First-principles data

r2SCAN meta-GGA run on Mo2CoNi2Si4(10-10) surface [P-3m1, no. 164], 13.0 Å thick finished: average distance from each atom to its closest neighbor = 2.302 Å, vertical distance between the film's topmost and bottommost nuclei = 12.01 Å, shortest interatomic distance = 2.202 Å
r2SCAN meta-GGA run on Sc2RuIn(110) surface [P4/mmm, no. 123], 6.9 Å thick finished: average distance from each atom to its closest neighbor = 2.815 Å, vertical distance between the film's topmost and bottommost nuclei = 4.914 Å, shortest interatomic distance = 2.630 Å
HSE06 hybrid DFT run on Ba4SbTe2Br(100) surface [I4/mmm, no. 139], 3.4 Å thick finished: average distance from each atom to its closest neighbor = 3.358 Å, vertical distance between the film's topmost and bottommost nuclei = 0.000 Å, shortest interatomic distance = 3.267 Å
r2SCAN meta-GGA run on ScNi(110) surface [Pm-3m, no. 221], 13.3 Å thick finished: average distance from each atom to its closest neighbor = 2.628 Å, vertical distance between the film's topmost and bottommost nuclei = 11.24 Å, shortest interatomic distance = 2.530 Å